We ran PBE on a slab model of the (001) surface of zirconium titanate (about 8 Å thick ({001} on the underlying tetragonal axes), with Se for the outermost O) and found that its mean nearest-neighbour (NN) spacing is 2.074 Å, its thickness t measured between outermost atomic centres is 8.233 Å and its distance from a substituent to the closest unsubstituted atom of the slab is 2.404 Å.

When the (010) surface of Na6ZnSn2 [C2/m] (11.0 Å film) is calculated with PBE, the mean nearest-neighbour (NN) spacing is 2.960 Å, the slab thickness d between the centres of the outermost atoms is 8.628 Å and the shortest interatomic distance is 2.600 Å.

We ran r2SCAN+rVV10 on a two-dimensional structure of massicot (lead(II) oxide) (2 layers) and found that its mean nearest-neighbour (NN) spacing is 2.220 Å, its thickness t measured between outermost atomic centres is 8.670 Å and its avg. interlayer spacing is 5.948 Å.

When a (100)-oriented In2GaTe3 surface [Immm, orthorhombic] (6.5 Å film) is calculated with PBE, the mean nearest-neighbour (NN) spacing is 3.018 Å, the slab thickness d between the centres of the outermost atoms is 4.329 Å and the shortest interatomic distance is 2.914 Å.